Simulation summary

At the ωB97M-V//ωB97X-D3(BJ) level, the gas-phase dissociation InH2(OiPr)⁻ → InH2 + OiPr⁻ (remark: not checked against measurements) shows a dissociation energy at 0 K of 2.37 eV.
According to r2SCAN+rVV10, sphalerite-type AlN with Mg and Ta occupying 8.33% and 4.17% of the cation sublattice, respectively (no applied stress, one SQS realization with cell contents Al₄₂Mg₄Ta₂N₄₈) has a mean net Bader charge of Al of 2.49 e, a mean net Bader charge of Ta of 2.49 e, a mean net Bader charge of Mg of 1.69 e and a mean net Bader charge of N of -2.42 e.